DFT results

Task: estimate the PW91 result for 6H-silicon carbide (P6_3mc, No. 186) (initial symmetry P63mc) (remark: doubtful: it includes the strain energy of another functional's geometry).
Answer: energy relative to the Cm structure -629.2 meV/atom